Computed values

Within r2SCAN+rVV10 shifted to the HSE06 gap, PmBiO2Br2 in P4mm, #99 is found to have a refractive index in the long-wavelength limit of 2.28, a high-frequency relative permittivity of 5.19, a 589 nm refractive index of 2.36, a long-wavelength Δn of 0.114, a birefringence at a wavelength of 589 nm of 0.126 and an Abbe number V_d of 20.
Within r2SCAN+rVV10, La2IrTe in R-3m, #166 is found to have a zz component of the La electric-field-gradient tensor in its principal axis system of -2.24 ×10²¹ V/m², an EFG asymmetry parameter η at the La site of 0.00, a magnitude of C_Q(La) of 11.2 MHz, a highest pure quadrupole resonance frequency of lanthanum of 2.39 MHz, a zz component of the Te electric-field-gradient tensor in its principal axis system of 7.37 ×10²¹ V/m² and an EFG asymmetry parameter η at the Te site of 0.00.